DFT results

HSE06@PBE predicts that AlGaN2 (space group P3m1, No. 156) (+2.4% equibiaxial strain in (0001)) has a calculated E_gap of 3.83 eV.
GLLB-SC gives c-boron phosphide (at p = 3 GPa) an electron band mass of 0.31 m_e. In experiments on BP (zincblende, F-43m) at ambient pressure, the electron mass is 0.67 m_e (300 K).
DFT-PBE gives marcasite-type FeP2 (space group Pnnm) a volume per atom of 12.8 Å³/atom.
DFT-PBEsol predicts that cubic titanium carbide (+1.6% equibiaxial strain in (001), other strain components zero) has a nearest-neighbor distance averaged over all atoms of 2.147 Å, a d_min(C–first shell) of 2.147 Å and a first-shell C bond distance (max.) of 2.181 Å.